Ta₃TeBr₇ [Cm] | r2SCAN+rVV10 | Ta 5d electron count per atom (filled states): 3.9 | centre of gravity of the occupied Ta 5d states with respect to the top of the valence band: -2.60 eV | Te 5s electron count per atom (filled states): 1.8 | centre of gravity of the occupied Te 5s states with respect to the top of the valence band: -10.88 eV | Te 5p electron count per atom (filled states): 4.1 | centre of gravity of the occupied Te 5p states with respect to the top of the valence band: -2.44 eV